formula	case	method	remark	molecular adsorption energy (negative if bound) [eV]
amorphous SiO2 with 4.1 OH per nm²	MoO2Cl2 adsorbed on a full inhibitor layer of acetic acid (bound by AcOH + OH* → C2H3O2* + H2O; 3.4 per nm²), 1.45 nm² cell	rev-vdW-DF2//r2SCAN+rVV10	not checked against measurements; one patch of a glass that a learned potential made; the slab has a lower form	-0.61